Within ωB97X-D3(BJ), gaseous GaCl3(thf)⁺ (doublet, cation of: trichloro(tetrahydrofuran)gallium) is found to have a max. bond angle Cl-Ga-O of 111 deg.